DFT results

| Compound | Symmetry | Case | Functional | Result |
|---|---|---|---|---|
| CoNiCuAl<sub>3</sub> | Pm | (010)-plane biaxial strain: -1.5% | MACE-MPA-0 (machine-learned potential) | atomic volume 12 Å^3/atom |
| SnC<sub>3</sub> | Imm2 | - | r2SCAN+rVV10 | calculated electronic band gap 0.0 eV |
| CdCrO2 | Cmmm | - | DFT-PBE | calculated electronic band gap 0.0 eV |
| Ga<sub>2</sub>AlSb<sub>3</sub> | Imm2 | (001)-plane biaxial strain: +3.6% | WC | calculated electronic band gap 0.0 eV |